compound; space group; case; method; result
Sr2OI2; Ibam; +2% biaxial strain in the (100) plane; PET-OMat-S+D3(BJ) (machine-learned potential); "ΔE vs. the undeformed cell 3.180 meV per atom; mean in-plane stress σ∥ (positive = tensile) 0.805 GPa"
Ti3S2Se4; P-3m1; -; rev-vdW-DF2; E_f -1.30 eV atom⁻¹
rhombohedral Ga5P4Bi; R3m; -; DFT (r2SCAN); E_f -0.34 eV atom⁻¹
tetragonal LiZnPO4; I-4; -; MGGAC; directional harmonic mean hole mass ⟨1/mh*⟩⁻¹ 2.852 m0